Computed values

B3LYP predicts that BaSrIn2Sn2H2 (space group Pc) (2 + 2 superlattice) has a calculated Eg of 1.3 eV.
LDA predicts that Zn5CdSe3S3 (space group R3) (periodic 1/1 multilayer) (remark: doubtful: it includes the strain energy of another functional's geometry) has an enthalpy of formation of -0.7 eV atom⁻¹.